Computed values

ZrIrCuAl in F-43m was studied in HSE06, where its near-Fermi-level density of states (DOS, window half-width ≈ 0.4 eV) equals 0.511 states/eV per atom.
A neutral Mn vacancy in Rb3Mn2Br7 in I4/mmm (24-atom cell) was studied in r2SCAN (remark: not the ground state), where its calculated largest eigenvalue gap in the neighborhood of the Fermi level equals 1.019 eV and its calculated ε(lowest unoccupied) − ε(highest occupied) equals 0.000 eV.
Within EAM (force field), Ni₂PtCo (1 1 0) in P4mm, No. 99 (5.5 Å film) is found to have a surface energy σ of 2.26 J/m².
Within HSE06, RbKMgH4 in I4mm is found to have a calculated energy gap of 4.36 eV.